Q: What does PBE0-D3(BJ)//ωB97X-D3(BJ) give for the gas-phase ligand exchange PtF6 + SiH2Cl2 → PtClF5 + SiH2ClF (remark: not checked against measurements; strong spin-orbit coupling is left out)?
A: The enthalpy of reaction at 298 K is -119.5 kJ mol⁻¹.